Calculated properties

Calculations on Ta-doped Σ7 (321)[1̄11] symmetric tilt grain boundary in bcc Mo (0.93 nm² per solute atom) with DFT-r2SCAN (remark: not checked against measurements) yield an E(solute at its most stable site on either fracture surface) − E(solute on a substitutional site in bulk Mo) of 0.03 eV.